According to r2SCAN, orthorhombic CoCuGeS<sub>4</sub> (space group Imma) has a rms displacement along one axis at 0 K (Cu) of 0.046 Å, a rms displacement along one axis at 0 K (Co) of 0.036 Å, a rms displacement along one axis at 0 K (Ge) of 0.039 Å and a rms displacement along one axis at 0 K (S) of 0.045 Å. At the r2SCAN level, NbO2 (space group C2/m) shows a rms displacement along one axis at 0 K (Nb) of 0.032 Å and a rms displacement along one axis at 0 K (O) of 0.057 Å. According to r2SCAN, orthorhombic Al<sub>4</sub>As<sub>2</sub>O<sub>9</sub> (space group Pbam) has a rms displacement along one axis at 0 K (Al) of 0.042 Å, a rms displacement along one axis at 0 K (As) of 0.035 Å and a rms displacement along one axis at 0 K (O) of 0.053 Å. At the r2SCAN level, hexagonal Yb<sub>4</sub>OCl<sub>6</sub> (space group P6<sub>3</sub>mc) shows a rms displacement along one axis at 0 K (Yb) of 0.040 Å, a rms displacement along one axis at 0 K (O) of 0.056 Å and a rms displacement along one axis at 0 K (Cl) of 0.059 Å. At the r²SCAN+rVV10 level, monoclinic Hg<sub>5</sub>TlCl<sub>11</sub> (space group C2/m) shows a rms displacement along one axis at 0 K (Tl) of 0.058 Å, a rms displacement along one axis at 0 K (Hg) of 0.046 Å and a rms displacement along one axis at 0 K (Cl) of 0.066 Å. At the r2SCAN level, Mg8Pt4B (space group Fd-3m) shows a rms displacement along one axis at 0 K (Mg) of 0.060 Å, a rms displacement along one axis at 0 K (Pt) of 0.034 Å and a rms displacement along one axis at 0 K (B) of 0.063 Å. At the r2SCAN level, orthorhombic Al<sub>10</sub>Ge<sub>2</sub>O<sub>19</sub> (space group Cmc2<sub>1</sub>) shows a rms displacement along one axis at 0 K (Al) of 0.043 Å, a rms displacement along one axis at 0 K (Ge) of 0.034 Å and a rms displacement along one axis at 0 K (O) of 0.053 Å. At the r²SCAN+rVV10 level, cubic ordered In<sub>0.875</sub>Al<sub>0.125</sub>P (space group F-43m) shows a rms displacement along one axis at 0 K (In) of 0.041 Å, a rms displacement along one axis at 0 K (Al) of 0.053 Å and a rms displacement along one axis at 0 K (P) of 0.049 Å.